Computed values

When NaTaO2 in P6_3/mmc is calculated with PBEsol, the orientationally averaged effective hole mass (harmonic average) is 0.629 m0, the Hill-averaged shear modulus GH is 113.3 GPa, the Hill Young's modulus EH is 276.6 GPa, the elastic modulus C11 is 411.4 GPa and the elastic modulus C12 is 112.2 GPa.

When SrPb5Se6 in C2/m is calculated with r2SCAN+SOC, the orientationally averaged effective hole mass (harmonic average) is 0.242 m0.